Computed values

LAK on r²SCAN geometries run on 4H-SiC (P63mc) with a substitutional Cd concentration of 1.3×10²¹/cm³ (2.78% of C lattice sites), periodically repeated neutral dopants, h site coordinated by 4 Si, r2SCAN lattice constants of the pristine host, site symmetry 3m, no SOC (remark: not checked against measurements; another form is close in energy, and other methods may prefer it) finished: projection of the CBM state onto Cd = 8.5 %, energy of the minority-spin conduction band edge relative to the majority-spin edge = 0.011 eV